Calculated properties

## CuGeSbTe (space group R3m), +3.6% shear strain between [0001] and [11-20]
DFT (PBEsol) results
D(E) averaged from about 0.2 eV below to about 0.2 eV above E<sub>F</sub>: 0.208 states/eV per atom
mean carrier speed at the Fermi energy: 5.141 10⁵ m/s
strain energy E<sub>s</sub>: 2.336 meV per atom
σ<sub>shear</sub>: 0.776 GPa

## PbSn5Te6 (space group C2/m)
HSEsol results
theoretical lowest direct band-gap energy E<sub>dir</sub>: 0.234 eV